compound  space group  method  magnitude of e²qQ/h at the Sb site [MHz]  highest-frequency Sb NQR line [MHz]  electric field gradient V$_{zz}$ at O [×10²¹ V/m²]  oxygen electric field gradient (EFG) asymmetry parameter  magnitude of e²qQ/h at the O site [MHz]  highest-frequency O NQR line [MHz]
EuSbO$_{2}$I  #63  DFT (r2SCAN)  334  99.4  5.80  0.78  3.59  0.984